Computed values

NaLiTeF6 (P312, No. 149) by WC (remark: doubtful: the cell and its end members may not have kept one structure) → enthalpy of mixing ΔH_mix from the P312 end members Li2TeF6 and Na2TeF6 27.31 meV atom⁻¹